DFT results

According to HSE06 on r²SCAN geometries, an O atom (bonded to 1 Ga and 2 Zn; 2.68 Å from the defect) at an O vacancy holding one H (charge -1; as H on metal; the missing O was bonded to 1 Ga and 2 Zn; nearest metals Zn at 1.3 Å, Zn at 1.6 Å, Ga at 1.7 Å, In at 3.1 Å and Zn at 3.5 Å) in low-density amorphous InGaZnO₄ (5.24 g/cm³) (remark: such values missed their lab check; a learned potential made the glass; metals trap two of the electrons, and in HSE06 such forms are almost never as stable as charge +1) has a ¹⁷O quadrupolar coupling constant C_Q of 5.57 MHz.